Calculated properties

Ti2Ta3V3O16 [P1, No. 1] | r²SCAN | formation energy per atom -3.04 eV per atom
Rh3SnGe2 [P-62m, No. 189] | r²SCAN | formation energy per atom -0.48 eV per atom
CsCl-type VTc | GGA-PBEsol | formation energy per atom -0.37 eV per atom
Ag3SiTe3 [R-3, No. 148] | r2SCAN+rVV10 | formation energy per atom -0.02 eV per atom
ZnBeSi2N4 [P2_1, No. 4] | HSE | formation energy per atom -1.05 eV per atom
SnS [Pnma] | HSE06+D3 | formation energy per atom -0.54 eV per atom [experiment: formation enthalpy = -100 kJ/mol, or -0.5182 eV/atom (298 K)]
RuSi2Se2 [P2_1/c, No. 14] | r2SCAN+rVV10 | formation energy per atom -0.28 eV per atom
KNbS2 [P-6m2, No. 187] | r2SCAN+rVV10 | formation energy per atom -1.43 eV per atom